Computed values

DFT (r2SCAN) predicts that amorphous InGaZnO4 of low density (5.53 g/cm³) (remark: a learned potential made the glass) has a population of 3-fold Zn sites as a share of all Zn of 4 %, a population of 4-fold Zn sites as a share of all Zn of 79 %, a population of 5-fold Zn sites as a share of all Zn of 17 % and a population of 6-fold Zn sites as a share of all Zn of 1 %.